reaction Ru(EtCp)(dmpd)* + H* → Ru(EtCp)* + Hdmpd* on Ru(10-15), Hdmpd: 2,4-dimethyl-1,3-pentadiene, dmpd: 2,4-dimethylpentadienyl by r2SCAN+rVV10//rev-vdW-DF2 (remark: this method puts whole depositions too far uphill) -> reaction energy (each species adsorbed separately) -1.97 eV
Al–F bond cleavage in Al(CH3CH(CH2)CH3)F2* yielding Al(CH3CH(CH2)CH3)F* and F* on the Al/Rh termination of RhAl(110) by r2SCAN+rVV10//rev-vdW-DF2 (remark: this method puts whole depositions too far uphill) -> reaction energy (each species adsorbed separately) 0.70 eV
Si(100)-(2×1), with one Br on each dimer atom, etch step (*Si)2SiBr2 + HBr(g) → (*Si)SiBr3 + *SiH (HBr breaking the Si-Si back bond; once the site has reacted with 1 Br2), 1.18 nm² cell by rev-vdW-DF2//r2SCAN+rVV10 (remark: not checked against measurements; includes the strain of a crowded layer; one ligand starts as a bridge to another atom; other bonds change too) -> reaction energy (from the separated reactants to the product) -1.67 eV
methylated amorphous SiO2 (a model of SiOCH), with 2.8 Si-CH3 and 1.4 OH per nm², reaction O-H* + MoO2Br2 → O-MoOBr2(OH)*, 1.45 nm² cell by r2SCAN+rVV10 (remark: not checked against measurements; one patch of a glass that a learned potential made; the slab may have a lower form) -> reaction energy (from the separated reactants to the adsorbed products) -0.50 eV
NH2/NH-terminated amorphous Si3N4 (4.3 NH2/nm², 4.3 NH/nm²), reaction N-H* + Hf(NEtMe)4 → N-Hf(NEtMe)3* + HNEtMe (Hf(NEtMe)4 = tetrakis(ethylmethylamido)hafnium) at a full inhibitor layer of acetylacetone (enol) (bound by Hacac + NH2* → C5H7O2* + NH3; 3.4 per nm²), less one molecule per cell,, slab cell with a surface area of 1.16 nm² by optB88-vdW//r2SCAN+rVV10 (remark: not checked against measurements; its edge-sharing tetrahedra may be unusually reactive; one patch of a glass that a learned potential made; the slab has a lower form) -> reaction energy (from the separated reactants to the adsorbed products) 1.16 eV, reaction energy (from the separated reactants to the separated products) 0.93 eV
Cu2O(100) with a bridging OH density of 5.6 nm⁻², as a model of the native oxide on Cu, reaction HfCl4 → HfCl3* + Cl* (with one of the surface's OH pulled off it and onto the Hf), slab cell with a surface area of 1.43 nm² by rev-vdW-DF2//r2SCAN+rVV10 (remark: not checked against measurements) -> reaction energy (from the separated reactants to the adsorbed products) -1.57 eV
the reaction CCCHCHCHCHCHO* → CHCHCHCHCHCC* + O* on Cu(111) by optB88-vdW//rev-vdW-DF2 (remark: not checked against measurements) -> reaction energy (each species adsorbed separately) 0.81 eV
dissociation of adsorbed (CH3)3CN into adsorbed CH3C(CH2)(CH3)N and H on Mo/N-terminated β-Mo2N(001) by rev-vdW-DF2 (remark: not checked against measurements) -> reaction energy (each species adsorbed separately) -0.08 eV
reaction Mo(PhEt)2* + O* → Mo(PhEt)* + cyclo[C(CH2CH3)(O)CHCHCHCHCH]* on Mo(321), PhEt: ethylbenzene by RPBE//rev-vdW-DF2 (remark: this method puts whole depositions too far uphill) -> reaction energy (each species adsorbed separately) 1.40 eV
reaction Ni(CH2CHCH2)(Cp)* → Ni(CH2CCH2)(Cp)* + H* on Ni-terminated δ-Ni2Si(100) (axes b < a < c) by RPBE//rev-vdW-DF2 (remark: this method puts whole depositions too far uphill) -> reaction energy (each species adsorbed separately) 0.50 eV
bare W(110), reaction MoCl5 → MoCl4* + Cl* at a full inhibitor layer of 1,3-dimethylimidazol-2-ylidene (bound by IMe → C5H7N2* + ½ H2; 3.4 per nm²), 1.48 nm² cell by rev-vdW-DF2//r2SCAN+rVV10 (remark: not checked against measurements; the inhibitors move aside, over an unknown barrier) -> reaction energy (from the separated reactants to the adsorbed products) -3.09 eV
the reaction CF2O* → CF2* + O* on Rh(111) by rev-vdW-DF2 (remark: not checked against measurements) -> reaction energy (each species adsorbed separately) -0.09 eV
bare C54-TiSi2(001), reaction Ru(dmbd)(CO)3 → Ru(dmbd)(CO)2* + CO* (Ru(dmbd)(CO)3 = tricarbonyl(2,3-dimethylbutadiene)ruthenium), 1.57 nm² cell by RPBE//r2SCAN+rVV10 (remark: not checked against measurements; other bonds change too; the slab has a lower form) -> reaction energy (from the separated reactants to the adsorbed products) -0.32 eV
amorphous HfO2 with 6.7 OH/nm², reaction nPrCOOH → C4H7O2* + H* (by O-H scission; nPrCOOH = butanoic acid), slab cell with a surface area of 1.19 nm² by ωB97M-V//r2SCAN+rVV10 (remark: not checked against measurements; one patch of a glass that a learned potential made; other bonds change too) -> reaction energy (from the separated reactants to the adsorbed products) -1.68 eV
decomposition of surface-bound CH2CHCHCH2O to surface-bound CH2CHCHCH2 and oxygen adatom on Ir(211) by optB88-vdW//rev-vdW-DF2 (remark: not checked against measurements) -> reaction energy (each species adsorbed separately) -0.79 eV
surface decomposition of CH2CHCHC* to CHCHCHC* + H* on the Si termination of CoSi2(111) by RPBE//rev-vdW-DF2 (remark: not checked against measurements) -> reaction energy (each species adsorbed separately) 0.01 eV
pristine (100) surface of TiN, reaction HfCp2Cl2 → C10H9Cl2Hf* + H* (by C-H scission, with the H going to the surface's N; HfCp2Cl2 = dichlorobis(cyclopentadienyl)hafnium), slab cell with a surface area of 1.16 nm² by r2SCAN+rVV10 (remark: not checked against measurements) -> reaction energy (from the separated reactants to the adsorbed products) -0.80 eV
amorphous SiBCN with 8 at.% H (Si28B24N54C8H10 model), reaction B-C + H2O → B-OH + H-C of one molecule with one B-C bond, at one 1.42 Å bond picked for a low transition state, with the attacked B bonded to 1 N and 1 C, and the leaving C to 1 B and 2 Si at angles of 117° and 125° to the bond by PBE0-D3(BJ) on r2SCAN+rVV10 geometries (remark: the same calculation in r2SCAN+rVV10 missed its lab check on reaction energies; the glass is a bond-switching model; this glass's gap and easiest reactions may be those of defects; the molecule splits at another bond first; the attacked bond doesn't fully break) -> reaction energy (from the free gas and the empty glass, negative if favourable) -2.24 eV
the reaction AlClI2* → AlI2* + Cl* on Al/Ir-terminated IrAl(110) by rev-vdW-DF2 (remark: this method puts whole depositions too far uphill) -> reaction energy (each species adsorbed separately) 0.79 eV
the reaction NH2* → NH* + H* on Hf/N-terminated HfN(100) by optB88-vdW//rev-vdW-DF2 (remark: not checked against measurements; the program warned about an electronic state) -> reaction energy (each species adsorbed separately) 0.47 eV
amorphous hydrogenated silicon carbonitride (a-SiCN:H) containing 21 at.% hydrogen (Si46N32C26H28 model), reaction Si-N + NH3 → Si-NH2 + H-N of one molecule with one Si-N bond, N bound to 3 Si is displaced from Si with 2 N and 2 C ligands, at a single representative 1.86 Å bond forming Si–N–Si angles of 117° and 128° by PBE0-D3(BJ) on r2SCAN+rVV10 geometries (remark: the same calculation in r2SCAN+rVV10 missed its lab check on reaction energies; the glass is a bond-switching model; other bonds change too; this glass's gap and easiest reactions may be those of defects; counted from a lower form of the glass) -> reaction energy (from the free gas and the empty glass, negative if favourable) 0.91 eV
reaction cyclo[CCHCHCHCHCH]* → CHCHCHCHCHC* on Al-terminated γ-TiAl(110) by rev-vdW-DF2 (remark: not checked against measurements) -> reaction energy (each species adsorbed separately) -0.39 eV
fluorinated rutile TiO2(110) surface with 5.2 terminal and 5.2 bridging F atoms per nm², etch step *TiF2 + *O + HF(g) + HF(g) → *TiF2-F + *O-H + HF(g) (HF splitting its H-F bond over TiF2 and O, with a second HF as the proton's relay), initial bond lengths of one Ti at the site: Ti–O 1.86, 1.90, 1.90, 2.02 Å and Ti–F 1.97, 1.97 Å, 1.15 nm² cell by rev-vdW-DF2//r2SCAN+rVV10 (remark: not checked against measurements; other bonds change too; sensitive to the slab's thickness; the surface is metastable, as it has a lower form) -> reaction energy (from the separated reactants to the separated products, at the best site found) -1.06 eV
reaction CH3C(CH2)C(CH3)CH3* → dmbd* + H* on Ru/Si-terminated CsCl-type RuSi(110), dmbd: 2,3-dimethylbutadiene by RPBE//rev-vdW-DF2 (remark: not checked against measurements) -> reaction energy (each species adsorbed separately) 0.11 eV
the reaction CH2OH* → CHOH* + H* on Co/Si-terminated CoSi(100) by optB88-vdW//rev-vdW-DF2 (remark: not checked against measurements) -> reaction energy (each species adsorbed separately) 0.32 eV